DFT results

According to HISS, near-interface In_Hf in an a-HfO2/a-In2O3 stack (1.3 Å into the amorphous HfO2 from interface 1, at a site bonded to 6 O) (remark: one site in one model; a metastable level in HSE06; not converged with the cell's size; the same calculation in HSE06 missed its lab check) has a trap energy E_T − E_V for the 0/-1 transition, with respect to the a-In2O3 valence band of 1.55 eV.